{"formula": "HfZrO4 (HZO)", "sg": "#7", "case": "N(O)–Ta(Hf), C1-symmetry defect of charge -2 at a 4-fold coordinated oxygen site, polar orthorhombic structure with alternating (001) layers of hafnium and zirconium", "xc": "r²SCAN", "bond length r(N–Ta) in the defect centre [Å]": 1.983, "total spin moment m_spin [μ_B]": 0}